Compound	Space group	Case	Method	Result
monoclinic N3WY	No. 11	-	r2SCAN	high-frequency relative permittivity 6.65; ionic contribution to the dielectric constant 12.4; index of refraction 2.58; n_max − n_min 0.314; below-gap reflectance 0.195; electronic contribution to the polarizability 12.2 Å³ per formula unit
tetragonal Cu2HgSnTe4	No. 121	Cu 2p level, reference: copper, in space group 225	r2SCAN	binding energy with respect to EF 932.62 eV; BE shift -0.08 eV; initial-state shift -0.71 eV; final-state relaxation component of ΔBE 0.63 eV
tetragonal Hf2Ir2La	No. 139	-	PBEsol with spin–orbit coupling	plasma energy ħω_p along a 3.7 eV; ħω_p,c 2.9 eV
ZrTiN2	P4/mmm	at 300 K	r2SCAN	cutoff frequency for 50% of the phonon heat transport 118 1/cm; cutoff frequency for 90% of the phonon heat transport 213 1/cm